First-principles data

compound	case	theory	remark	frequency at which the cumulative κL reaches 50% of its total [THz]	phonon mean-free-path threshold below which 50% of heat conduction occurs [nm]
4H-SiC	vanadium replacing silicon, 4H polytype, quasi-cubic (k) Si site, charge -1, 2 unpaired electrons, no free-carrier scattering, 1e20 defects/cm³, 300 K, relaxation-time approximation	HSE06 (partly with r2SCAN force constants) + T-matrix and Boltzmann transport	the same calculation in r2SCAN missed its lab check on dopants that give free carriers; the defect's scattering is probably a little low; leaves out scattering by the defect's spin or reorientation; from a small supercell, whose images affect the defect strongly	2.7	1400